Simulation summary

crystal	symmetry	functional	spectral reflectance R(λ) at 450 nm [%]	spectral reflectance R(λ) at 550 nm [%]	spectral reflectance R(λ) at 633 nm [%]	spectral reflectance R(λ) at 650 nm [%]
BaAu4Ge12	Im-3	r²SCAN	59	61	62	62